| Compound | Symmetry | Case | Functional | Work function Φ [eV] | measured |
|---|---|---|---|---|---|
| delta-Ni3Ta (001) surface | - | 9.0 Å slab | PBEsol | 4.5 | - |
| tetragonal NiO (101) surface | P42/mmc | 7.3 Å slab | PBEsol | 5.1 | NiO (Fm-3m): work function = 4.87 eV (Richardson constant A = 9.1e-2 A/cm2/K2, thermionic emission) |